Calculated properties

Rb2SeF4Br2 (space group I4/mmm, no. 139) by SevenNet-l3i5 (machine-learned potential) → E_form -1.87 eV atom⁻¹
Mg6Ni3RhCo2 (space group Immm, no. 71), +2% biaxial strain in the (001) plane by r²SCAN → length of lattice vector a 4.350 Å, cell length b 6.153 Å, c-axis length 12.64 Å, density ρ 5.327 g/cm3, ⟨d_NN⟩ 2.596 Å, minimum first-shell coordination distance d_min of Mg 2.584 Å
SnZn2Sc2 (space group Cmmm, no. 65) by r2SCAN+rVV10+SOC → volume 18.9 Å^3/atom
In4Al3As2Sb5 (space group R3m), +3% uniaxial strain along [0001], other dimensions held by MACE-MPA-0 (machine-learned potential) → minimum optical phonon frequency ω_min at the Γ point (imaginary modes negative) 21.74 cm-1
tricopper germanide (Cu3Ge) (space group P6_3/mmc, no. 194) by PBEsol → mean density of states in a window of roughly ±0.2 eV centred on E_F 0.262 states/eV per atom, energy per atom referenced to the Pm-3m structure -17.44 meV per atom
GaIn4BSb6 (space group C222, no. 21) by PET-OMat-S (machine-learned potential) → G_VRH 21.63 GPa, E_VRH 55.55 GPa, Poisson's ratio (Hill) 0.284, Vickers hardness H_V from an empirical formula 3.267 GPa, longitudinal sound velocity v_l (polycrystalline) 3.606 km/s, transverse wave speed c_T in a polycrystalline solid 1.981 km/s
Sr4N2ClI (space group R-3m, no. 166) by WC (remark: doubtful: it includes the strain energy of another functional's geometry) → E_form -1.40 eV atom⁻¹
GaInNa2H4 (space group Amm2, no. 38), +2.4% uniaxial strain along [001], other dimensions held by optB88-vdW → ΔE vs. the undeformed cell 0.910 meV per atom, uniaxial stress (tension positive) 0.924 GPa
anti-ThCr2Si2-type BiGd2O2, -1% biaxial strain in the (001) plane by PBEsol → mean density of states in a window of roughly ±0.2 eV centred on E_F 0.137 states/eV per atom, electron spin polarization in an energy window around E_F -11.32 %, largest atomic spin magnetic moment 6.827 Bohr magnetons, ΔE vs. the undeformed cell 2.223 meV per atom, average in-plane stress (σ_xx + σ_yy)/2 (tensile > 0) -1.786 GPa
Ru3As2 (space group P-3m1, no. 164) by MS0 → mean density of states in a window of roughly ±0.2 eV centred on E_F 0.585 states/eV per atom
Bi2HfBa (space group R-3m, no. 166) by HSE06 → bulk elastic modulus 48 GPa
Co2BaSbAs (space group I4mm, no. 107) by HSE06 → C33 90.84 GPa, C44 52.15 GPa, Poisson's ratio (Hill) 0.232, longitudinal sound velocity v_l (polycrystalline) 4.377 km/s, transverse wave speed c_T in a polycrystalline solid 2.585 km/s, Debye temperature (elastic) 310.4 K